Computed values

| Formula | Symmetry | Case | Method | Remark | Result |
|---|---|---|---|---|---|
| hydroxylated (101) face of α-cristobalite SiO2 with 4.9 OH nm⁻² present as single silanols | - | band of the bend of OH bonded to Si (mixed with the Si-O stretch of OH bonded to Si; one mode per cell) at the reacting site before the step O-Hf(C5H5)(NMe2)(OH)* + H2O → O-Hf(C5H5)(OH)2* + HNMe2 (earlier: HfCp(NMe2)3 binds at O-H and loses NMe2 as HNMe2, then H2O replaces the grafted group's NMe2 with OH, releasing HNMe2), 1.6 nm² surface cell | GGA-PBEsol | not checked against measurements; rough, from few k-points | infrared band strength per cell, summed over the two in-plane axes 200 km/mol |
| Mo | Im-3m | ordered alloy with Te on 1 of 16 Mo sites, neutral Mo15Te cell of symmetry Pm-3m, in tension along [100], other stresses relaxed | RPBE | - | true stress at 1% tensile strain 2.65 GPa; true stress at 2.5% tensile strain 6.30 GPa; true stress at 5% tensile strain 11.6 GPa; true stress at 7.5% tensile strain 16.0 GPa; true stress at 10% tensile strain 18.8 GPa; true stress at 12.5% tensile strain 20.1 GPa |
| GaN(10-10) surface with each top-layer Ga capped by one NH2 and each top-layer N by one H | - | loss peak (mostly the scissor of NH2 bonded to Ga) in the infrared difference spectrum (after less before, reacting groups only, field normal to the surface, 20 cm-1 line width) of the step N-H* + SiMe3(NMe2) → N-SiMe3* + HNMe2, 1.0 nm² surface cell | r2SCAN+rVV10 | the product may have lower forms | vibrational frequency in the harmonic approximation 1563 cm⁻¹ |
| molybdenum monophosphide | P-6m2 | isolated 1.13 nm thick (11-20) slab, 7 atomic planes, ordered array of 5.6 N adatoms per nm² on the upper surface | RPBE on rescaled r2SCAN geometries | functionals differ widely on its moments | DOS at E_F per conductor atom 0.690 states/(eV atom) |
| wurtzite BeO | P63mc | Pt on Be's site | DD-RSH-CAM | - | E_ZPL (hole capture, initial charge -1) 5.98 eV; Franck-Condon shift d_FC for capture of a hole by a center of charge -1 1.10 eV; avg. phonon energy (h⁺ capture at q = -1) 107 meV; HR factor S, lower limit (h⁺ capture, charge state -1) 10.3; classical barrier for nonradiative hole capture in charge state -1 5.42 eV; photoluminescence peak energy for radiative recombination of a valence-band hole with the defect in charge state -1 4.88 eV |
| H elimination from adsorbed cyclo[C(CH2CH3)CH2CH2CH2CH] to adsorbed cyclo[C(CH2CH3)CH2CH2CHCH] plus adsorbed H on the Al-terminated NiAl(100) surface | - | - | harmonic transition-state theory on RPBE//rev-vdW-DF2 | - | log10 of the rate constant of the forward reaction in s⁻¹ at 200 °C 4.6; log10 of the rate constant of the forward reaction in s⁻¹ at 300 °C 6.1; log10 of the rate constant of the forward reaction in s⁻¹ at 400 °C 7.2; log10 of the reverse rate constant in s⁻¹ at 300 °C, per site at unit coverages 3.8; log₁₀ of the surface reaction probability per collision from the gas phase at 300 °C -8.4 |
| elemental ruthenium | Fm-3m | stretched along [211], otherwise unconstrained | RPBE | not checked against measurements; in r2SCAN an instability sets in before the peak | nominal tensile strain at the stress maximum 20 % |
| Na+In co-substituted ZnO in the zinc blende structure (cation site fractions: Na 4.17%, In 4.17%) | - | zero external stress, random alloy modelled by one Zn44Na2In2O48 SQS | r²SCAN | not checked against measurements | lattice constant a 4.588 Å |
| rutile tin(IV) oxide | - | bismuth incorporated on the tin sublattice, charge 0, spin 1/2, about D2h symmetry, nucleus: Bi with 6 O at 2.16 to 2.18 Å, part of the defect and with the most spin | DD-PBE0 on HSE06 geometries | - | atomic spin population (Voronoi partitioning) 0.221 electrons |
| non-crystalline Ga-Zn oxide of metal composition Ga:Zn = 1:2 | - | O atom (bonded to 1 Ga and 3 Zn; 3.34 Å from the defect) at an O vacancy (charge 0; the missing O was bonded to 1 Ga and 3 Zn; nearest metals Ga at 1.4 Å, Zn at 2.0 Å, Zn at 2.4 Å, Zn at 2.5 Å and Ga at 3.4 Å) | LAK on r2SCAN geometries | such values missed their lab check; a learned potential made the glass; includes a lasting rearrangement of the glass | ¹⁷O quadrupole coupling C_Q (eQV_zz/h) 2.63 MHz |
| trigonal Te | P3121 | interstitial Fe | r2SCAN+rVV10 with HSE06 band edges | a lower state may be missing; a further charge may be stable; a charge may not be stable; this method missed its lab check | highest stable charge q 2 e |
| substitutionally Ga-doped Zn2SnO4 (P4122) (6.25% of Zn sites, 1.5×10²¹ cm⁻³) | - | periodic supercell, dopant charge state q = 0, site next to 6 O, undoped r2SCAN cell parameters, site point group 2, SOC not included | LAK on r2SCAN geometries | not checked against measurements; another form is close in energy, and other methods may prefer it | Fermi level position above the CBM (pristine host, same electron density, compensating jellium) 1.366 eV |